First-principles data

At the PBEsol level, fcc Co shows a lattice parameter a of 3.463 Å, a crystallographic density Dx of 9.425 g/cm^3 and a mean nearest-neighbour distance of 2.449 Å. Measurements on it find a = 3.545 Å (α (fcc), above 422 °C) and a density of 8.8 g/cm³ (fcc, 298 K). At the PBEsol+DMFT level, NiSeO3 (#62) (remark: not the ground state) shows a maximum long-time d-shell magnetic moment in the paramagnetic phase of 1.889 μB and a max. instantaneous d moment of 1.921 μB.